Computed values

| Formula | Symmetry | System | Theory | Remark | Electron affinity χ [eV] | measured |
|---|---|---|---|---|---|---|
| Cd6S5Te | C2 | (100) surface plane, 18.9 Å thin film | PBEsol | - | 4.59 | - |
| KSnBr3 | Cmcm | (100) surface plane, 8.6 Å thin film | HISS | - | 2.48 | - |
| α-Ga2O3 | R-3c | (11-20) surface plane, 5.0 Å thin film | PBEsol | - | 5.35 | Ga2O3 (C2/m): electron affinity = 4 eV (approximate) |
| K2CaBr4 | C2/m | (100) surface plane, 6.1 Å thin film | GAM | - | 1.80 | - |
| In2Ga2AlAs5 | I-4m2 | (100) surface plane, 8.2 Å thin film | r2SCAN | - | 3.92 | - |
| CuP2BiSe6 | R-3 | two-dimensional structure, 1 monolayer | HSEsol | doubtful | 4.08 | - |
| ZnTe | P6_3mc | (10-10) surface plane, 7.4 Å thin film | LDA | - | 3.89 | ZnTe (cubic, F-43m): electron affinity = 3.53 eV (298 K) |
| Al3BNP3 | Cm | (010) surface plane, 5.2 Å thin film | PBEsol | - | 5.12 | - |
| Cs2BaSn2S4 | C2/m | (010) surface plane, 4.1 Å thin film | r2SCAN | - | 2.46 | - |
| Mg2Ga2S5 | P-3m1 | two-dimensional structure, number of layers: 2 | HSE06+D3 | - | 3.61 | - |
| beta-Ca3N2 | - | (10-10) surface plane, 7.1 Å thin film | TASK | - | 0.77 | - |
| SrCuInSe3 | P2_1/m | (010) surface plane, 8.1 Å thin film | HSE06 | - | 3.47 | - |
| ZrTe2 | C2/m | (010) surface, 3.9 Å film | optB88-vdW | - | 4.69 | - |
| ordered Cd0.4Zn0.6S | Cm | (010) surface plane, 3.9 Å thin film | HSE06 | - | 3.21 | - |
| YBiO2I2 | - | Se on the I site (next to 1 Bi, 4 I, 4 O and 4 Y) in a sheet, substituted fraction x = 1/8 | r²SCAN+D3(BJ) | doubtful | 6.27 | - |
| TeAsCl | - | neutral Te monovacancy in a sheet, 36-atom simulation cell | WC | doubtful | 4.72 | - |
| FeTi2O5 | Cmcm | (001) surface plane, 5.0 Å thin film | HSE06 | - | 2.39 | - |
| La2OSe2 | Cmc2_1 | (100) surface plane, 6.2 Å thin film | r²SCAN+rVV10 | - | 2.48 | - |
| Pb4SnSe4Te | R-3m | (11-20) surface plane, 8.7 Å thin film | vdW-DF2 | - | 4.04 | - |
| Mg2PbS3 | P-3m1 | (11-20) surface, 5.7 Å film | HSE06 | - | 3.94 | - |
| HgHI | P1 | two-dimensional structure, number of layers: 2 | HSEsol | - | 4.21 | - |
| PbSnSTe | Cm | (010) surface plane, 10.7 Å thin film | r²SCAN+rVV10 | - | 3.90 | - |
| LuNbO4 | C2/m | (001) surface, 20.2 Å film | PBEsol | - | 4.53 | - |
| Ca2BiF | P2_1/c | (001) surface plane, 10.3 Å thin film | HSE06 | - | 2.28 | - |